Computed values

Ta2NiS4 (P-3m1); r2SCAN+rVV10; non-dispersion part of the exfoliation energy: 4 meV/Å²
PtCr₂O₈ (C2/m); r2SCAN+rVV10; non-dispersion part of the exfoliation energy: 4.2 meV/Å²